First-principles data

When a Pca2_1 ZrO2(001) ferroelectric capacitor with Ni-terminated NiSi2(001) electrodes under short-circuit boundary conditions (8 cation planes thick, fluorite-type NiSi2 strained to fit the film, abrupt single-domain model, polarization counted from cubic fluorite, at the interface that the polarization points toward) is calculated with r2SCAN+rVV10 (remark: not checked against measurements; the electrode is strained by up to 5.8%), the interfacial separation (outermost film cations to first electrode plane) is 1.81 Å, the electrode rumpling (first atomic layer) is 0.00 Å, the electrode Bader charge (half nearest the interface) is -1.75 e/nm², the average Bader charge of the film's outermost O atoms is -1.28 e and the Δz_max of the film's O beyond its outermost cations is 0.02 Å. We ran r2SCAN meta-GGA on the recoil ejection of H from the surface of rearranged form of α-cristobalite SiO2(101) with NH2 (primary knock-on atom H in the topmost position, 1 H–N bond to the slab, directed along the normal toward vacuum, 1.63 nm² cell, 0 K) (remark: not checked against measurements) and found that its neutral H removal energy at frozen geometry is 5.10 eV. We ran r2SCAN+rVV10 on H2S adsorbed on bare β-Si3N4(10-10) (coverage 0.76 per nm², intact) and found that its E_def,surf is 0.30 eV, its adsorbate preparation energy is 0.00 eV, its adsorbate-surface interaction energy E_int at the adsorbed geometry is -1.46 eV, its nonlocal vdW term of the adsorption energy is -0.14 eV, its zero-point vibrational energy difference upon adsorption is 0.10 eV and its highest harmonic vibrational frequency of the adsorbate is 2656 cm^-1. We ran rev-vdW-DF2 on HCHO* → HCO* + H* on the Al-terminated θ-CuAl2(001) surface (remark: this method missed its lab check) and found that its activation energy from the adsorbed reactant is 1.53 eV and its apparent activation energy relative to the gas-phase reactant is -1.01 eV. We ran LDA on r2SCAN+rVV10 geometries on an isolated HfO2(100) slab of 3 cation layers cleaved from the bulk polar orthorhombic Pmn21 phase (indexed with a = 3.4 Å, b = 5.1 Å, c = 3.8 Å, no adsorbates) (remark: not checked against measurements) and found that its E(parent bulk) − E(monoclinic P21/c bulk) is 101.0 meV per cation. We ran GGA-PBEsol on the point defect Fe(B) in zinc blende boron nitride (charge state +1) (remark: from a small supercell, whose images affect the defect strongly) and found that its Fe–N distance to the 4 nearest N neighbors is 1.74 Å and its Fe–N stretching force constant for the 4 nearest N neighbors is 23.6 eV/Å². We ran r2SCAN ΔSCF on r2SCAN+rVV10 geometries on an F atom (in C2HF3O2; bonded to C; one of 3 alike) of reacted CF3COOH (inserted into a surface Si-Si bond) on Si(100)-(2×1), with one OH and one H on each dimer, and every OH on the same side of the row (coverage 0.85 per nm²) (remark: other products may be lower) and found that its F 1s core-level binding energy (CLBE, from the surface's pre-adsorption vacuum level, aligned to one measured peak) is 692.59 eV. When an In atom (neighbours O at 2.04, 2.05, 2.14 and 2.18 Å; nearest metal Ga at 3.06 Å; 3.31 Å from the defect) at an O vacancy (charge +2; the missing O was bonded to 2 In and 1 Ga; nearest metals Ga at 2.4 Å, In at 2.6 Å, Ga at 3.2 Å, In at 3.3 Å and Zn at 3.4 Å) in amorphous InGaZnO_x (In/Ga/Zn molar ratio 3/1/2) is calculated with LAK ΔSCF on r2SCAN geometries (remark: not checked against measurements; a learned potential made the glass; without the cell's charged background, about 0.2 eV higher per unit of positive charge), the In 3d BE shift vs. mean In BE of the defect-free film is 0.52 eV.